Calculations on a Ga atom (neighbours O at 1.84, 1.86 and 1.93 Å; H at 1.58 Å; nearest metal In at 2.90 Å; 1.58 Å from the defect) at an O vacancy with one H 6.0 Å away (charge -1; as H on metal; the missing O was bonded to 1 In and 2 Ga; the metals nearest to the vacant site are In at 2.0 Å, Zn at 2.3 Å, Ga at 2.5 Å, Ga at 3.0 Å and In at 3.1 Å) in a-In–Ga–Zn–O with cation ratio In:Ga:Zn = 2:3:1 with HSE06 ΔSCF on r²SCAN geometries (remark: not checked against measurements; a learned potential made the glass; it may ionize in a larger cell; metals trap two of the electrons, and in HSE06 such forms are almost never as stable as charge +1; without the cell's charged background, about 0.2 eV higher per unit of positive charge) yield an EB(Ga 2p) − ⟨EB(Ga 2p, defect-free film)⟩ of 0.11 eV.
With HSE06 ΔSCF on r²SCAN geometries, we obtain for a Ga atom (neighbours O at 1.86, 1.86 and 1.87 Å; H at 1.56 Å; nearest metal Ga at 2.96 Å; 1.56 Å from the defect) at an O vacancy holding one H (charge +1; as H on metal; the missing O was bonded to 3 Ga; nearest metals Ga at 1.9 Å, Ga at 2.2 Å, Ga at 2.2 Å, Ga at 3.2 Å and Ga at 3.4 Å) in Ga2O3 with an amorphous structure (remark: not checked against measurements; a learned potential made the glass; without the cell's charged background, about 0.2 eV higher per unit of positive charge) an EB(Ga 2p) − ⟨EB(Ga 2p, defect-free film)⟩ of 0.11 eV.
With PBEsol ΔSCF on r²SCAN geometries, we obtain for Ga on As's site next to Zn on Ga's site in zinc-blende GaAs [F-43m] (charge -1, atom: Ga with 3 Ga at 2.38 Å and 1 Zn at 3.07 Å, part of the defect) (remark: such values missed their lab check, which had only other elements; one k-point can split like atoms by about 0.3 eV; less sure, as charge may have moved towards the hole) a binding-energy shift of the Ga 2p photoemission peak from its position in the defect-free material of -0.98 eV.
With r²SCAN ΔSCF, we obtain for a Ga atom (neighbours O at 1.80, 1.86 and 1.94 Å; H at 1.55 Å; nearest metal Ga at 2.84 Å; 1.55 Å from the defect) at interstitial H (charge -1; as H on metal; nearest metals Ga at 1.5 Å, Zn at 2.1 Å, Ga at 2.5 Å, Ga at 2.8 Å and Ga at 2.9 Å) in amorphous Ga-Zn oxide (Ga:Zn = 5:1) (remark: not checked against measurements; a learned potential made the glass; usually not the lowest form at this charge; without the cell's charged background, about 0.2 eV higher per unit of positive charge) an EB(Ga 2p) − ⟨EB(Ga 2p, defect-free film)⟩ of -0.35 eV.
Calculations on a Ga atom (with a share of the trapped electrons; neighbours O at 1.92, 1.93 and 2.00 Å; H at 1.96 Å; nearest metal Ga at 2.49 Å; 1.47 Å from the defect) at an O vacancy holding one H (charge -1; as H on metal; the missing O was bonded to 2 Ga and 1 Zn; nearest metals Ga at 1.5 Å, Ga at 1.5 Å, Zn at 2.0 Å, Zn at 3.8 Å and In at 3.8 Å) in amorphous InGaZnO4 with r²SCAN ΔSCF (remark: not checked against measurements; a learned potential made the glass; metals trap two of the electrons, and in HSE06 such forms are almost never as stable as charge +1; without the cell's charged background, about 0.2 eV higher per unit of positive charge) yield an EB(Ga 2p) − ⟨EB(Ga 2p, defect-free film)⟩ of -0.34 eV.
Calculations on a Ga atom (neighbours O at 1.87, 1.92, 1.93, 1.95 and 1.95 Å; nearest metal Ga at 2.89 Å) in non-crystalline Ga-Zn oxide of metal composition Ga:Zn = 2:1 (melt-quench model no. 5, without defects) with HSE06 ΔSCF on r²SCAN geometries (remark: not checked against measurements; a learned potential made the glass) yield an EB(Ga 2p) − ⟨EB(Ga 2p, defect-free film)⟩ of -0.29 eV.
Calculations on a Ga atom (bonded to 3 N at 1.96 to 2.00 Å; 1.9 Å from the defect's centre; 3.5 Å into the Al0.25Ga0.75N from the interface at the N face (000-1) of GaN) at an N vacancy (charge 0; spin moment 1 μB; 4.1 Å into the Al0.25Ga0.75N from the interface at the N face (000-1) of GaN) in a stack of epitaxial Al0.25Ga0.75N constrained to the in-plane lattice of its GaN(0001) substrate with HSE06 ΔSCF (remark: atoms' shifts narrowly missed their lab check; one small model of the interface; the alloy is an ordered stand-in; the mean of any spin-split line; includes this model's interface dipole) yield a Ga 2p core-level shift relative to the mean binding energy inside defect-free GaN of -0.23 eV.